{"formula": "Ag1 Cl5 Na4", "sg": "Immm, no. 71", "xc": "r²SCAN + SOC", "valence-band spin splitting [meV]": 0.00, "α (VB spin splitting) [eV Å]": 0.00, "CB spin splitting [meV]": 0.00, "spin-splitting parameter α of the conduction band [eV Å]": 0.00}
{"formula": "C12H36Cl2MoP4", "sg": "I-42m, no. 121", "xc": "r²SCAN+rVV10", "average volume per atom [Å³ per atom]": 9.5}